Computed values

* SnPO4 (C2): HSE calculated band gap 4.9 eV
* (131)-oriented Cd4Mg11Li2Ge2Te18 surface (C222): r²SCAN (remark: may be polar) specific surface energy 0.4 J/m^2
* Sc17Mo3TcO35F (P1): r²SCAN energy relative to competing phases 36 meV per atom, cohesive energy of the solid 6.76 eV atom⁻¹
* ZrTc2 (Fd-3m): r2SCAN, harmonic lowest optical phonon frequency ω_opt(Γ) in r2SCAN (< 0 if imaginary) 132 cm⁻¹, maximum Γ-point phonon frequency ω_max (r²SCAN, no non-analytic term correction) 293 cm⁻¹, lowest cell-doubling phonon frequency (r2SCAN, negative if imaginary) 68 cm⁻¹, r2SCAN most negative phonon frequency (0 if no imaginary modes) 0 cm⁻¹, r²SCAN maximum phonon frequency ω_max 293 cm⁻¹, mean phonon wavenumber at the r²SCAN level 150 cm⁻¹
* Bi3Sc5 (P6_3/mcm): r2SCAN+rVV10 (remark: the magnetic order is undecided) net magnetic moment μ 0.2 μB per atom
* BaTi3O7 (C2/c): HSE calculated smallest direct gap 4.13 eV, calculated SOC-corrected band gap 4.13 eV
* Na2GeO3 (C2/m): r²SCAN shear elastic modulus 78 GPa, Young's modulus (Y) 191 GPa
* Sc3SbTe3 (P-3), interstitial H: r2SCAN+rVV10 binding energy of a single interstitial H atom -1.02 eV, relaxation volume Ω_rel of an interstitial hydrogen atom 2.5 Å^3, change in the cell's net magnetic moment due to a single hydrogen interstitial 0.00 μ_B
* Al4MgAs4S (R3m): r²SCAN E_form -0.8 eV atom⁻¹
* Li4P2Se6 (C2/m): the study of doping limits (r2SCAN+rVV10, against HSE06's band edges) p-type Fermi level limit above Ev 0.37 eV, n-type dopability limit below the conduction-band minimum (CBM) 1.35 eV, lower of the two doping limits, each measured into the gap from its band edge 0.37 eV
* Ga2CoV (Fm-3m): r2SCAN+rVV10 calculated band gap 0.0 eV
* Li6Cd2ZnSi3Se12 (I-4): HSE calculated band gap 3.6 eV